First-principles data

| Compound | System | Method | Remark | Effective polar phonon frequency [cm-1] |
|---|---|---|---|---|
| La/H co-substituted tetragonal HfO2 of space group P42/nmc, with La on 3.12% of cation sites and H on 1.56% of anion sites | stress-free, one quasi-random Hf31LaO63H cell | r2SCAN+rVV10 | the tetragonal cell is distorted, and is tetragonal only on average; the cell is held, and may deform if free | 149 |